Pb2Zn3SeTe4 (I4mm) was studied in DFT (r2SCAN), where its a equals 4.352 angstrom, its lattice parameter c equals 29.78 angstrom, its density equals 7.066 g/cm³ and its avg. NN distance rNN equals 2.756 angstrom. Hf3S5Te (P3m1) (+1.2% biaxial strain in the (0001) plane) was studied in r2SCAN+D3(BJ), where its a equals 3.711 angstrom, its lattice parameter c equals 18.04 angstrom, its density equals 6.355 g/cm³, its avg. NN distance rNN equals 2.581 angstrom, its smallest first-neighbour distance of sulfur equals 2.515 angstrom and its d_max from S to its first coordination shell equals 2.558 angstrom. Within DFT (r2SCAN), Ge7S2SeTe4 (R3m) is found to have an a of 4.038 angstrom, a lattice parameter c of 75.03 angstrom, a density of 5.465 g/cm³, an avg. NN distance rNN of 2.705 angstrom, a smallest first-neighbour distance of germanium of 2.576 angstrom and a d_max from Ge to its first coordination shell of 3.277 angstrom. Experiment gives Ca3OSn (Pm-3m) a = 4.834 Å (antiperovskite). Within DFT (r2SCAN), cubic antiperovskite Ca3OSn is found to have an a of 4.827 angstrom, a density of 3.765 g/cm³, an avg. NN distance rNN of 2.613 angstrom, a smallest first-neighbour distance of tin of 3.413 angstrom and a d_max from Sn to its first coordination shell of 3.413 angstrom.